DFT results

Cs₂SnGeBr₆ (P4/m), under biaxial strain of +2.4% in the (100) plane, other dimensions fixed
functional: DFT (PBEsol)
electron effective mass: 0.12 m₀

Pb₄Ge₂Se₄TeS (Amm2)
functional: RPBE
electron effective mass: 1.13 m₀

W3MoO12 (P4/mmm)
functional: DFT (PBEsol)
remark: doubtful: the gap is so narrow that the bands may be inverted
electron effective mass: 0.21 m₀

tetragonal CaTiO3 (I4/mcm), -1% uniaxial strain along [110]
functional: DFT (PBE)
remark: doubtful
electron effective mass: 0.79 m₀

NaCuH₂Se₂ (C2)
functional: DFT (PBEsol)
electron effective mass: 0.41 m₀

YGaAl₄N₆ (yttrium gallium aluminum nitride) (Cm), +1.5% isotropic strain within the (100) plane
functional: DFT (PBEsol)
electron effective mass: 0.26 m₀

MgCd₂Zn₃O₆ (magnesium cadmium zinc oxide) (Cm), under biaxial strain of +3.6% in the (100) plane, other dimensions fixed
functional: mBJ
electron effective mass: 0.34 m₀

GeSc₄Te₇ (P3̄m1)
functional: DFT-LDA
electron effective mass: 0.67 m₀